Q: What does ωB97X-D3(BJ) give for the gas-phase abstraction Ti(N(CH3)2)3Cp + CH3 → Ti(CH3NCH2)(N(CH3)2)2Cp + CH4?
A: The Hirshfeld charge of Ti in the first product is 0.32 e, the newly formed C–H bond distance in product 2 is 1.10 Å, the MBO(C–H) for the new bond in the second product is 1.00 and the Hirshfeld charge of the carbon atom in the second product is -0.17 e.